[HSE06] gallium(III) phosphide, antimony incorporated on the gallium sublattice, charge state -1, total spin 1/2, approximate point group C3v: total gallium spin population = 0.20 electrons, total phosphorus spin population = 0.47 electrons, total antimony spin population = 0.34 electrons